[transition-state theory on r²SCAN+rVV10] methylated a-SiO₂ (SiOCH model) with 2.8 Si-CH₃ and 1.4 OH per nm², reaction O-H* + Ta(NMe2)5 → O-Ta(NMe2)4* + HNMe2 (Ta(NMe2)5 = pentakis(dimethylamido)tantalum) at a full inhibitor layer of acetic acid (bound by AcOH + OH* → C2H3O2* + H2O; 0.7 per nm²), 1.45 nm² slab cell, gas phase at 10 Pa (remark: not checked against measurements; one patch of a glass that a learned potential made; the slab may have a lower form; with estimated vibrations): activation energy of the reaction from the adsorbed state, from the local Arrhenius slope at 250 °C = 0.87 eV, log₁₀ of the Arrhenius prefactor for the surface reaction starting from the adsorbed state, in s⁻¹, at 250 °C = 13.9, log10 of the forward rate constant from the adsorbed state (s⁻¹) at 250 °C = 5.5, log10 of the reverse rate constant in s⁻¹ at 250 °C = 3.1, lg of the reactive collision probability at the surface at 250 °C = -9.1
[transition-state theory on r²SCAN+rVV10] amorphous Si₃N₄ surface with 4.3 NH₂ nm⁻² and 4.3 NH nm⁻², reaction N-H* + Hf(MeCp)2Me2 → N-Hf(MeCp)2Me* + CH4 (Hf(MeCp)2Me2 = dimethylbis(methylcyclopentadienyl)hafnium), 2.33 nm² slab cell, gas phase at 10 Pa (remark: this method missed its lab check on sticking probabilities; its edge-sharing tetrahedra may be unusually reactive; one patch of a glass that a learned potential made; the slab has a lower form): activation energy of the reaction from the adsorbed state, from the local Arrhenius slope at 250 °C = 0.95 eV, log₁₀ of the Arrhenius prefactor for the surface reaction starting from the adsorbed state, in s⁻¹, at 250 °C = 10.8, log10 of the forward rate constant from the adsorbed state (s⁻¹) at 250 °C = 1.6, log10 of the reverse rate constant in s⁻¹ at 250 °C = -11.6, lg of the reactive collision probability at the surface at 250 °C = -8.7
[transition-state theory on r²SCAN+rVV10] W(110) (clean surface), reaction Ru(dmpd)2 → C14H21Ru* + H* (by C-H scission; Ru(dmpd)2 = bis(2,4-dimethylpentadienyl)ruthenium), 1.13 nm² slab cell, gas phase at 10 Pa (remark: this method missed its lab check on sticking probabilities; crowded by its periodic images; the adsorbed molecule has a nearly broken bond): activation energy of the reaction from the adsorbed state, from the local Arrhenius slope at 250 °C = 0.34 eV, log₁₀ of the Arrhenius prefactor for the surface reaction starting from the adsorbed state, in s⁻¹, at 250 °C = 12.7, log10 of the forward rate constant from the adsorbed state (s⁻¹) at 250 °C = 9.5
[transition-state theory on rev-vdW-DF2//r²SCAN+rVV10] amorphous HfO₂ with 6.7 OH per 100 Å² of surface, reaction [C6H6N]* + HfCp2Me2 → Me* + [C6H6N]Hf(C5H5)2Me (HfCp2Me2 = bis(cyclopentadienyl)dimethylhafnium) at a full inhibitor layer of aniline (bound by aniline + OH* → C6H6N* + H2O; 4.2 per nm²), 1.19 nm² slab cell, gas phase at 10 Pa (remark: not checked against measurements; one patch of a glass that a learned potential made; with estimated vibrations): activation energy of the reaction from the adsorbed state, from the local Arrhenius slope at 250 °C = 2.49 eV, log10 of the forward rate constant from the adsorbed state (s⁻¹) at 250 °C = -12.7, log10 of the reverse rate constant in s⁻¹ at 250 °C = -10.2, kB T² d ln k_des/dT for the gaseous product at 250 °C = 0.80 eV, log10[k_des(product) (s⁻¹)] at 250 °C = 11.9, lg of the reactive collision probability at the surface at 250 °C = -26.0
[transition-state theory on r²SCAN+rVV10] bare Mo(110), reaction Mo(NMe2)4 → C8H23MoN4* + H* (by C-H scission; Mo(NMe2)4 = tetrakis(dimethylamido)molybdenum) at a full inhibitor layer of butanethiol (bound by BuSH → C4H9S* + ½ H2; 5.9 per nm²), 1.54 nm² cell, gas at 10 Pa (remark: not checked against measurements; a structure isn't fully relaxed; from a constrained structure, not a true saddle; its electronic state is in doubt; the inhibitors move aside, over an unknown barrier; with estimated vibrations): activation energy of the reaction from the adsorbed state, from the local Arrhenius slope at 250 °C = 6.55 eV, log₁₀ of the Arrhenius prefactor for the surface reaction starting from the adsorbed state, in s⁻¹, at 250 °C = 9.4, log10 of the forward rate constant from the adsorbed state (s⁻¹) at 250 °C = -53.7, lg of the reactive collision probability at the surface at 250 °C = -69.0
[transition-state theory on rev-vdW-DF2//r²SCAN+rVV10] bare Ru(0001), reaction Hf(OtBu)4 → C16H35HfO4* + H* (by C-H scission; Hf(OtBu)4 = tetrakis(tert-butoxo)hafnium) at a full inhibitor layer of butylphosphonic acid (bound by BuPO3H2 → PC4H10O3* + ½ H2; 5.7 per nm²), less one molecule per cell,, 1.57 nm² cell, gas at 10 Pa (remark: not checked against measurements; from a constrained structure, not a true saddle; the reference layer relaxed to a lower form; with estimated vibrations): activation energy of the reaction from the adsorbed state, from the local Arrhenius slope at 250 °C = 4.19 eV, log10 of the forward rate constant from the adsorbed state (s⁻¹) at 250 °C = -29.0, lg of the reactive collision probability at the surface at 250 °C = -43.6
[transition-state theory on HSE06-D3(BJ)//r²SCAN+rVV10] amorphous Al2O3 with 7.2 OH per nm², reaction [C8H17S]* + Mo(CO)6 → [C8H17S]Mo(CO)5* + CO at a full inhibitor layer of 1-octanethiol (bound by OctSH + OH* → C8H17S* + H2O; 4.5 per nm²), less one molecule per cell,, 1.11 nm² cell, gas at 10 Pa (remark: not checked against measurements; an unconfirmed saddle; one patch of a glass that a learned potential made; the slab has a lower form; with estimated vibrations): activation energy of the reaction from the adsorbed state, from the local Arrhenius slope at 250 °C = 2.74 eV, log10 of the forward rate constant from the adsorbed state (s⁻¹) at 250 °C = -14.2, log10 of the reverse rate constant in s⁻¹ at 250 °C = -1.8, lg of the reactive collision probability at the surface at 250 °C = -26.8
[transition-state theory on r²SCAN+rVV10] Cu(111) (clean surface), reaction [C6H6N]* + TaCl5 → Cl* + [C6H6N]TaCl4 at a full inhibitor layer of aniline (bound by aniline → C6H6N* + ½ H2; 5.4 per nm²), less one molecule per cell,, 1.48 nm² slab cell, gas phase at 10 Pa (remark: not checked against measurements; a higher saddle may lie on the way; a lower path may exist; an unconfirmed saddle; with estimated vibrations): activation energy of the reaction from the adsorbed state, from the local Arrhenius slope at 400 °C = 2.14 eV, log₁₀ of the Arrhenius prefactor for the surface reaction starting from the adsorbed state, in s⁻¹, at 400 °C = 12.8, log10 of the forward rate constant from the adsorbed state (s⁻¹) at 400 °C = -3.2, lg of the reactive collision probability at the surface at 400 °C = -17.5